Calculated properties

compound	symmetry	system	functional	remark	result
GaSb	F-43m	recoiling Ga atom, bonded to 4 Sb, 144-atom cell at 0 K, kicked along [-1 0.15 0.55], 46° from pointing at a bonded neighbour, on a line that passes 1.2 Å from the Sb atom 4.9 Å ahead, one trajectory after a recoil of 24.8 eV	r2SCAN molecular dynamics	-	ΔE_pot at 653.06 fs (relative to the pristine crystal) 13.24 eV; ΔE_pot at 976.9 fs (relative to the pristine crystal) 11.90 eV; ΔE_pot at 1464.4 fs (relative to the pristine crystal) 9.01 eV; ΔE_pot at 2196.99 fs (relative to the pristine crystal) 5.02 eV
hydroxylated monoclinic HfO2(-111) surface carrying 2.3 terminal and 2.3 bridging OH per nm², modified by F substitution of OH at 3.1 per nm²	-	recoil ejection of HfF from the surface, HfF launched outward along the surface normal with 22.6 eV, all its atoms at one velocity, 5 Hf-O and 1 Hf-F surface bonds, Hf 1.85 Å below the highest atom, 1.31 nm² cell at 0 K, single run, the outgoing fragment being the kicked atoms with any ligands still hanging on, minus any that broke away	r2SCAN molecular dynamics	may be off, as the trajectory didn't conserve energy well	restoring force on the departing fragment at 113.8 fs 3.83 eV/Å; restoring force on the departing fragment at 148.3 fs -1.25 eV/Å; restoring force on the departing fragment at 179.8 fs 1.94 eV/Å; restoring force on the departing fragment at 214.3 fs 2.27 eV/Å; restoring force on the departing fragment at 256.3 fs 1.99 eV/Å
barrier-top configuration for N diffusion into stepped Rh(211)	-	between the most favorable on-surface site and the most favorable site in the first 2.15 Å below the surface, 1.4 N atoms/nm²	rev-vdW-DF2	-	lower frequency of the two N modes orthogonal to the reaction coordinate in a rigid host 473 cm⁻¹; N vibrational frequency (higher of two transverse modes, frozen lattice) 776 cm⁻¹
amorphous gallium zinc oxide with an atomic Ga:Zn ratio of 2:1	-	O atom (bonded to 3 Ga; 3.37 Å from the defect) at interstitial H (charge -1; as a hydroxyl; nearest metals Ga at 2.4 Å, Zn at 2.7 Å, Ga at 2.7 Å, Ga at 3.0 Å and Zn at 3.1 Å)	r2SCAN	such values missed their lab check; a learned potential made the glass; metals trap two of the electrons	NQCC C_Q for ¹⁷O 5.70 MHz; EFG asymmetry parameter η 0.27
B1 magnesium oxide	-	substitutional Pd on the Mg site, M_tot = 1 μ_B at q = +1, M_tot = 2 μ_B at q = 0	r2SCAN + one-dimensional multiphonon theory with HSE06 coupling	the carrier changes its orbital on the way; from an extrapolated curve; other routes probably dominate; such values missed their lab check badly, and real capture can be far faster	direct multiphonon hole capture cross-section at 300 K, charge state 0 1.4e-19 cm²
amorphous SiO2 with a surface OH concentration of 4.1 × 10¹⁴ cm⁻²	-	etch step (*O)3SiF + HF(g) → (*O)2SiF2 + *OH (HF breaking the Si-O back bond), 1.45 nm² cell, Si site starting with one 1.59 Å bond to F and 1.60, 1.63 and 1.63 Å bonds to O	transition-state theory on r2SCAN+rVV10	this method missed its lab check on barriers; one patch of a glass that a learned potential made; one site of one small amorphous model; the reference surface relaxed to a lower form; the surface is metastable, as it has a lower form	log10 k_ads→TS (s⁻¹) at 25 °C, adsorbed state as reactant -7.9; log10 k_ads→TS (s⁻¹) at 250 °C, adsorbed state as reactant 0.9; log10 k_ads→TS (s⁻¹) at 600 °C, adsorbed state as reactant 5.5
wurtzite-type ZnO containing Ge at 2.08% of cation sites and charge-balancing cation vacancies at 2.08% of cation sites	-	σ = 0, single SQS configuration, Zn46GeO48	HSE06	not checked against measurements	clamped static relative permittivity perpendicular to the c axis 8.33; low-frequency dielectric constant for E ∥ c, clamped cell 9.45
substitutional H on an O site in amorphous indium tin oxide (In/Sn = 1/1)	-	-	HSE06 (relaxed in HSE06)	a learned potential made the glass; not checked against measurements	site-to-site standard deviation of the H incorporation energy into the vacancy from H2 gas, per H, q = 0 (empty) and q = +1 (filled), EF at the CBM 0.35 eV; site-to-site standard deviation of the H incorporation energy into the vacancy from H2 gas, per H, q = +2 (empty) and q = +1 (filled), EF at the CBM 0.36 eV
amorphous indium gallium oxide with an atomic In:Ga ratio of 1:2	-	Ga atom (bonded to 4 O; 3.87 Å from the defect) at interstitial H (charge -1; as H on metal; nearest metals Ga at 1.6 Å, Ga at 2.0 Å, Ga at 2.9 Å, Ga at 3.0 Å and In at 3.1 Å)	HSE06 on r2SCAN geometries	such values missed their lab check; a learned potential made the glass; usually not the lowest form at this charge	⁷¹Ga NMR quadrupolar coupling parameter C_Q -4.5 MHz
ZrSiO4 in the amorphous state	-	one H2O molecule	transition-state theory on r2SCAN+rVV10	not checked against measurements; a learned potential made the glass; may hold only below about 10^-7 Pa; for the intact gas, which may also react with the glass; uncertain by an order of magnitude or more; a real film may be far more permeable; in some cells one of the path's saddles is unconfirmed, so the barrier may be too low, or a lower path may be missing	common logarithm of the infinite-dilution permeability in mol m⁻¹ s⁻¹ Pa⁻¹ at T = 25 °C (median of 5 supercells) -25.3
cubic (zinc blende) AlN with 4.17% cation substitution by Si and 4.17% anion substitution by C	-	σ = 0, single SQS configuration, Al46Si2C2N46	r2SCAN+rVV10	not checked against measurements	a-axis lattice constant 4.366 angstrom
monolayer HfSe2 on a polar monolayer of CuBiP2Se6	-	√3×√3 on 1×1 cells, rotated by 30°, the polar layer strained to fit, the polar layer's dipole away from HfSe2, which lies on its side without the Cu	HSE06 on r2SCAN+rVV10 geometries	not checked against measurements	VBM relative to the vacuum level above, at Γ of the folded supercell Brillouin zone -6.111 eV; fraction of the VBM state localized on layer 1 from the bottom 0.00 %; fraction of the VBM state localized on layer 2 from the bottom 100 %; CBM relative to the vacuum level above, at M of the folded supercell Brillouin zone -4.814 eV; layer-resolved CBM weight (layer 1, numbered bottom to top) 1 %; layer-resolved CBM weight (layer 2, numbered bottom to top) 99 %
clean nickel (111) surface	-	ordered monolayer of the carboxylic acid C12H25NO2 (R-COOH → RCOO* + ½ H2, R = 11-aminoundecyl), packing density 4.81 molecules/nm², 1 per supercell	rev-vdW-DF2	this kind of calculation missed its lab check; such tilts were far too large	chain tilt with respect to the substrate normal 33 degrees
a 6-layer stack of WS2 in AbA BcB CaC BcB CaC BcB stacking	-	sites lettered from the bottom, anions in capitals	optB86b-vdW	not checked against measurements	distance between neighboring atomic planes at the interface of layers 1 and 2 from the bottom 3.067 angstrom; distance between neighboring atomic planes at the interface of layers 2 and 3 from the bottom 3.065 angstrom; distance between neighboring atomic planes at the interface of layers 3 and 4 from the bottom 3.065 angstrom; distance between neighboring atomic planes at the interface of layers 4 and 5 from the bottom 3.066 angstrom; distance between neighboring atomic planes at the interface of layers 5 and 6 from the bottom 3.067 angstrom
otherwise H-covered Si(001)-2×1	-	reaction GeCl3* + H* → GeCl2* + HCl(g) (elimination from an adsorbed fragment; the group's Cl leaves with the other site's H) at the two atoms of one dimer (Si-GeCl3 and Si-H), 2.36 nm² cell	rev-vdW-DF2//r2SCAN+rVV10	not checked against measurements	ΔEr (to separated products, best site found) 1.95 eV
amorphous In-Ga oxide (In:Ga = 2:1)	-	O atom (bonded to 1 In and 2 Ga at 1.83 to 2.27 Å), defect-free, quenched sample 7	HSE06 on r2SCAN geometries	such values missed their lab check; a learned potential made the glass	NQCC C_Q for ¹⁷O 5.53 MHz
3C-gallium phosphide	-	substitutional Os on the Ga site, charge +1, atom: Ga with 4 P at 2.35 to 2.41 Å, 3.9 Å from the defect	r2SCAN	-	QTAIM atomic charge of Ga in the ground state 0.78 e; Δq_Bader(Ga) relative to the pristine bulk -0.02 e
B at the Σ3 (110) twist grain boundary in bcc W	-	interstitial, 4.69 solute atoms per nm²	PBEsol + Landauer transport	the same calculation in r2SCAN missed its lab check on pure metals' clean boundaries; the functionals differ widely on the added resistance; may not be converged	ΔRA relative to the clean boundary 0.22 fΩ m²; specific resistance 1.57 fΩ m²; mean electron reflectivity 58.2 %; area-normalised Landauer conductance, G/A 0.3707 ×10¹⁵ S/m²
amorphous phase of In-Ga-Zn-O with 1:2:1 cation stoichiometry	-	O atom (bonded to 2 Ga; 3.51 Å from the defect) at an O vacancy holding two H (charge 0; as two H on metals; the missing O was bonded to 2 In, 1 Ga and 1 Zn; nearest metals Zn at 2.1 Å, In at 2.2 Å, Ga at 2.3 Å, In at 2.4 Å and In at 3.3 Å)	r2SCAN	not checked against measurements; a learned potential made the glass; with the core hole its sign may differ	initial-state O 1s core-level shift (CLS) from the mean O binding energy in the defect-free film -0.78 eV; initial-state O 1s core-level binding energy shift relative to the same atom in the defect-free structure 0.13 eV
N diffusion along the coincidence interface of Cu(111) with Ta-terminated trigonal Ta2N(0001)	-	matched at 13:9 surface cells, rotated by 13.9°, Ta2N strained by -1.2% and -1.2%	PBEsol	the same calculation in r2SCAN missed its lab check; an idealized interface; some host atoms leave their sites in the lowest form	solute segregation energy from the preferred site in bulk copper (negative for binding) -2.57 eV
a shorted capacitor of wurtzite Al0.67Sc0.33N (0001) between Ti-ended TiN(111) electrodes	-	8 cation planes thick, ordered alloy with zigzag chains of the rarer cation, rock-salt TiN strained to fit the film, single domain, with 1/3 O added for each outermost cation at its top interface, polarized toward the top interface	r2SCAN+rVV10	not checked against measurements; the electrode is strained by up to 5.6%; includes any change in the interface's reconstruction	uncorrected reaction energy for adding oxygen to the stoichiometric interface from O2 at 0 K -5.32 eV per O added
zincblende Si0.5Ge0.5	-	substitutional Tc on the Si site, an ordered alloy, charge 0, spin 1/2, about D2d symmetry, nucleus: Si with 4 Ge at 2.40 Å, 7.84 Å from the atom with the most spin, mean of 4 alike	r2SCAN on HSE06 geometries	-	atomic spin population (Voronoi partitioning) 0.002 electrons
defect complex V_O + 2 H near the heterointerface of an amorphous ZrO2 film on amorphous Al2O3	-	0.1 angstroms inside the Al2O3 (amorphous) from interface 1	HISS	one site in one model; the defect moves or rebonds away from this site; a lower structure may be missing; the passivant doesn't stay bonded at the defect; its depth differs with its charge; not checked against measurements	passivation reaction energy referenced to H2 molecules, with the Fermi level at mid-gap of amorphous ZrO2 (negative = exothermic) -0.84 eV
reaction Ir(EtCp)(chd)* → Ir(chd)* + (EtCp)* on Ir(211) precovered with 7.7 O per nm²	-	1.82 nm² cell, chd: 1,3-cyclohexadiene	harmonic transition-state theory on rev-vdW-DF2	this method missed its lab check on clean surfaces' barriers; the barrier may be too high, as the path starts above the reactants' lowest state; may be too fast, as any rise to the separated fragments isn't counted	common logarithm of the reaction probability per surface collision from the gas phase at 300 °C, layer blocking not included 0.0
single MoS2 sheet	-	one impact of a neutral 25 eV F atom, incidence ⊥ surface, two top-layer S atoms 1.44 and 1.89 Å off the incident axis, slab T = 0 K, depth from the top host atom (+ below, − above)	r2SCAN molecular dynamics	one trajectory, not a mean	projectile depth after 25.6 fs 0.85 angstrom; projectile depth after 34.8 fs 2.01 angstrom; projectile depth after 45.3 fs 3.21 angstrom; projectile depth after 60.6 fs 5.08 angstrom; projectile depth after 70.8 fs 6.32 angstrom
near-interface C_Si centre for SiO2 on the polar faces of 4H-SiC, interface model 3	-	interface 1, 4H-SiC (0001) (Si face)/amorphous SiO2, d = 1.7 Å into the SiO2, site bonded to 4 O atoms	HISS	one site in one model; the same calculation in HSE06 missed its lab check	Hubbard U of the defect level, U_eff, with q = -1 as the middle charge state -1.89 eV
bare AlAs(001)-c(4×4)β	-	reaction In(CH3)3(g) → In(CH3)2* + CH3* (dissociative adsorption) at the two atoms of one dimer (bare As and bare As), middle dimer of its block, 1.28 nm² cell	r2SCAN+rVV10	this method missed its lab check on barriers; other bonds change too; the saddle covers only part of the step	reaction barrier with respect to the adsorbed initial state 0.95 eV; saddle-point energy relative to the reactant asymptote 0.34 eV
transition state of the gas-phase protolysis Sc(Me-amd)Cp2 + HCl → ScCp2Cl + HMe-amd	-	singlet path, step 2 of 2; HMe-amd: N,N'-dimethylacetamidine, Me-amd: N,N'-dimethylacetamidinate	ωB97X-D3(BJ)	-	H-N internuclear distance for the bond formed in going from reactants to products 1.07 angstrom; H-N Mayer bond order (bond formed by the reaction) 0.71
polar orthorhombic HfO2 (space group 29) with a cation-site Sn fraction of 6.25%	-	0% biaxial strain relative to the polar phase's (111) plane, lowest-energy orientation for this phase, one Hf30Sn2O64 SQS cell	HSE06 on r2SCAN+rVV10 geometries	not checked against measurements	theoretical energy gap (counting any defect levels) 5.58 eV
WC (tungsten carbide)	P-6m2	interstitial F (F_{i}) diffusion, F kicks out C and occupies its site en route, parallel to [001], the direction of fastest transport, in 1 bar HF + 1 bar H2, dilute-solution approximation, ignoring compound precipitation	PBEsol + harmonic transition-state theory on rescaled r2SCAN geometries and vibrations	not checked against measurements; a lower path may have been missed	log₁₀[Φ/(atoms m⁻¹ s⁻¹)] at 100 °C -101.4; log₁₀[Φ/(atoms m⁻¹ s⁻¹)] at 400 °C -48.2; log₁₀[Φ/(atoms m⁻¹ s⁻¹)] at 800 °C -23.5
a-InGaZnO4 terminated by OH at an areal density of 6.9 nm⁻²	-	band of the umbrella of CH3 bonded to Ga (2 modes per cell) at the reacting site before the step O-GaMe2* + H2O → O-GaMe(OH)* + CH4 (earlier: GaMe3 binds at O-H and loses Me as CH4), supercell cross-section 1.2 nm²	r2SCAN+rVV10	such values missed their lab check in r2SCAN+rVV10; one small patch, and a learned potential made the glass	intensity-weighted band center in the harmonic approximation 1213 cm⁻¹; harmonic frequency ω of the deuterated analog (D for H) 945 cm⁻¹
ZnSnO3 in the amorphous state	-	reaction Zn-O + NH3 → Zn-NH2 + H-O of one molecule with one Zn-O bond, for one 1.92 Å Zn–O bond chosen for a low-energy transition state, attacked Zn bonded to 4 O, leaving O bonded to 2 Zn and 1 Sn at 123° and 125° to that bond	r2SCAN on r2SCAN+rVV10 geometries	not checked against measurements; a learned potential made the glass; other bonds change too; the search is unsure in glasses with a metal	ΔE(free molecule + empty glass → pre-reaction complex) 0.49 eV